When Cu₃AgNb₄O₁₂ (P1) is calculated with r²SCAN, the mean separation ⟨d⟩ between silver and its 3 closest neighbors is 2.232 Å.